Calculated properties

formula	symmetry	case	method	harmonic frequency [1/cm]	harmonic wavenumber for a supercell of 64 lattice sites with single-k-point sampling [1/cm]	harmonic frequency with ¹³C substituted for ¹²C at the defect C atom [1/cm]
diamond cubic Si	Fd-3m	interstitial C next to interstitial H, charge -1, C1 symmetry, local vibrational mode: the 2nd highest of 6, a bend or wag of H across its bond to C	DFT (r2SCAN)	1084	1084	1080